compound & symmetry & case & theory & remark & result \\
\hline
alpha-quartz silicon dioxide & - & point defect Cuᵢ, spin state with total moment 1 μB for defect charge +2 and 0 μB for defect charge +1, metastable form of the defect at charge +1 & DD-r2SCAN & such values missed their lab check & relaxation energy (charge +2, from the geometry of charge +1) 1.50 eV; relaxation energy (charge +1, from the geometry of charge +2) 1.39 eV \\
monoclinic HfO2 & P21/c & interstitial Ta, net spin 0 μB at charge +5 and 1 μB at charge +4 & DD-r2SCAN & the same atoms are lower as another defect; an unsure charge correction; such values missed their lab check & relaxation energy (charge +5, from the geometry of charge +4) 0.97 eV; Huang Rhys factor (charge +5, from the geometry of charge +4) 23; effective phonon energy (charge +5, along the +5/+4 configuration coordinate) 36 meV; relaxation energy (charge +4, from the geometry of charge +5) 1.00 eV; Huang Rhys factor (charge +4, from the geometry of charge +5) 23; effective phonon energy (charge +4, along the +5/+4 configuration coordinate) 36 meV \\
InGaZnO4 & P2/m & Sn on In's site next to a vacancy of O, with its cations ordered, on the In site with 6 O neighbours at a mean 2.19 Å and the O site with 1 Ga + 3 In neighbours at a mean 2.15 Å, net spin 0 μB at charge +3 and 1 μB at charge +2, in a metastable form at charge +2 & HISS & one charge is never the lowest (negative U); the pair isn't bound at some charges; from an extrapolated curve; such values missed their lab check & relaxation energy (charge +2, from the geometry of charge +3) 1.06 eV \\
diamond cubic silicon & Fd3̄m & point defect Znᵢ, overall spin moment 0 μB when the defect charge is +2, 1 μB when it is +1 & HISS & such values missed their lab check & relaxation energy (charge +2, from the geometry of charge +1) 0.01 eV; Huang Rhys factor (charge +2, from the geometry of charge +1) 0.32; effective phonon energy (charge +2, along the +2/+1 configuration coordinate) 35 meV; relaxation energy (charge +1, from the geometry of charge +2) 0.01 eV; Huang Rhys factor (charge +1, from the geometry of charge +2) 0.32; effective phonon energy (charge +1, along the +2/+1 configuration coordinate) 35 meV \\